Task: estimate the DFT (r2SCAN) result for a Zn atom (bonded to 4 O; 3.20 Å from the defect) at an O vacancy (charge 0; the missing O was bonded to 2 In and 1 Zn; nearest metals Zn at 1.2 Å, In at 1.9 Å, In at 2.1 Å, Zn at 3.2 Å and Zn at 3.4 Å) in amorphous In-Zn mixed oxide with a molar In-to-Zn ratio of 1:3 (remark: not checked against measurements; a learned potential made the glass; with the core hole its sign may differ).
Answer: initial-state Zn 1s binding energy relative to the average for zinc in the defect-free film 0.12 eV and initial-state Zn 1s core-level shift (CLS) from the same atom's binding energy in the pristine structure 0.09 eV

Q: What does DFT (r2SCAN) give for a Zn atom (bonded to 4 O; 2.34 Å from the defect) at interstitial H (charge +1; as a hydroxyl; nearest metals Zn at 2.3 Å, Zn at 2.4 Å, Zn at 2.5 Å, Zn at 2.6 Å and In at 2.8 Å) in In-Ga-Zn oxide (amorphous, 1:3:6 metal atomic ratio) (remark: not checked against measurements; a learned potential made the glass; includes a lasting rearrangement of the glass; without the cell's charged background, about 0.2 eV higher per unit of positive charge; with the core hole its sign may differ)?
A: The initial-state Zn 1s binding energy relative to the average for zinc in the defect-free film is 0.43 eV and the initial-state Zn 1s core-level shift (CLS) from the same atom's binding energy in the pristine structure is 0.14 eV.

Task: estimate the DFT (r2SCAN) result for a Zn atom (bonded to 5 O; 3.57 Å from the defect) at an O vacancy (charge 0; the missing O was bonded to 1 In and 3 Zn; nearest metals Zn at 1.6 Å, Zn at 2.1 Å, Zn at 2.3 Å, In at 2.6 Å and Zn at 3.3 Å) in amorphous In-Zn oxide (In:Zn = 1:5) (remark: not checked against measurements; a learned potential made the glass; with the core hole its sign may differ).
Answer: initial-state Zn 1s binding energy relative to the average for zinc in the defect-free film 0.04 eV and initial-state Zn 1s core-level shift (CLS) from the same atom's binding energy in the pristine structure 0.14 eV

Q: What does DFT (r2SCAN) give for a Zn atom (bonded to 4 O; 3.60 Å from the defect) at interstitial H (charge -1; as H on metal; nearest metals Zn at 1.7 Å, Zn at 1.7 Å, Ga at 2.9 Å, Zn at 3.2 Å and Zn at 3.2 Å) in amorphous Ga-Zn mixed oxide with a molar Ga-to-Zn ratio of 1:5 (remark: not checked against measurements; a learned potential made the glass; usually not the lowest form at this charge; without the cell's charged background, about 0.2 eV higher per unit of positive charge; with the core hole its sign may differ)?
A: The initial-state Zn 1s binding energy relative to the average for zinc in the defect-free film is -0.57 eV and the initial-state Zn 1s core-level shift (CLS) from the same atom's binding energy in the pristine structure is -0.02 eV.

Q: What does DFT (r2SCAN) give for a Zn atom (bonded to 5 O; 3.30 Å from the defect) at an O vacancy (charge +2; the missing O was bonded to 2 In and 1 Zn; nearest metals In at 2.3 Å, In at 2.5 Å, Zn at 2.8 Å, Ga at 2.9 Å and Ga at 3.0 Å) in amorphous In-Ga-Zn oxide (In:Ga:Zn = 2:1:3) (remark: not checked against measurements; a learned potential made the glass; without the cell's charged background, about 0.2 eV higher per unit of positive charge; with the core hole its sign may differ)?
A: The initial-state Zn 1s binding energy relative to the average for zinc in the defect-free film is -0.10 eV and the initial-state Zn 1s core-level shift (CLS) from the same atom's binding energy in the pristine structure is -0.12 eV.

Task: estimate the DFT (r2SCAN) result for a Zn atom (bonded to 4 O; 3.34 Å from the defect) at an O vacancy holding one H (charge +1; as H on metal; the missing O was bonded to 2 Ga and 1 Zn; nearest metals Zn at 1.9 Å, Ga at 2.0 Å, Ga at 3.1 Å, Zn at 3.3 Å and Zn at 3.5 Å) in amorphous Ga-Zn mixed oxide with a molar Ga-to-Zn ratio of 1:1 (remark: not checked against measurements; a learned potential made the glass; without the cell's charged background, about 0.2 eV higher per unit of positive charge; with the core hole its sign may differ).
Answer: initial-state Zn 1s binding energy relative to the average for zinc in the defect-free film -0.18 eV and initial-state Zn 1s core-level shift (CLS) from the same atom's binding energy in the pristine structure 0.20 eV

Task: estimate the DFT (r2SCAN) result for a Zn atom (bonded to 4 O; to 5 O without the defect; 3.14 Å from the defect) at an O vacancy holding two H (charge 0; as two H on metals; the missing O was bonded to 2 In and 2 Zn; nearest metals Zn at 2.1 Å, In at 2.3 Å, In at 2.5 Å, In at 3.0 Å and Zn at 3.3 Å) in amorphous In-Zn oxide (In:Zn = 2:1) (remark: not checked against measurements; a learned potential made the glass; includes a lasting rearrangement of the glass; with the core hole its sign may differ).
Answer: initial-state Zn 1s binding energy relative to the average for zinc in the defect-free film -0.04 eV and initial-state Zn 1s core-level shift (CLS) from the same atom's binding energy in the pristine structure 0.15 eV

Task: estimate the DFT (r2SCAN) result for a Zn atom (bonded to 4 O; 3.64 Å from the defect) at an O vacancy (charge 0; the missing O was bonded to 1 Ga and 2 Zn; nearest metals Zn at 1.6 Å, Ga at 1.6 Å, Zn at 2.1 Å, Zn at 3.3 Å and Ga at 3.3 Å) in In-Ga-Zn oxide (amorphous, 1:1:2 metal atomic ratio) (remark: not checked against measurements; a learned potential made the glass; includes a lasting rearrangement of the glass; with the core hole its sign may differ).
Answer: initial-state Zn 1s binding energy relative to the average for zinc in the defect-free film 0.37 eV and initial-state Zn 1s core-level shift (CLS) from the same atom's binding energy in the pristine structure 0.44 eV